DFT results

tetragonal In₂S₃ (001) on cubic MgS (100) was studied in r2SCAN+rVV10, where its ideal work of separation (W_sep) equals 0.86 J m⁻², its minimum distance across the interface d_min equals 2.58 Å and its dipole potential step across the interface equals 0.57 eV.
cubic Si (100) on orthorhombic Sr₂Ta₂O₇ (010) was studied in r2SCAN+rVV10, where its ideal work of separation (W_sep) equals 0.94 J m⁻², its minimum distance across the interface d_min equals 1.72 Å and its dipole potential step across the interface equals 1.72 eV.
trigonal TiSe₂ (0001) on cubic CdTe (110) was studied in r2SCAN+rVV10 (remark: this method failed a lab check: work of separation), where its ideal work of separation (W_sep) equals 0.20 J m⁻².
Within r2SCAN+rVV10, monoclinic Cu₂SiS₃ (010) on rhombohedral SrZrN₂ (10-14) is found to have an ideal work of separation (W_sep) of 1.18 J m⁻², a minimum distance across the interface d_min of 1.70 Å and a dipole potential step across the interface of 2.22 eV.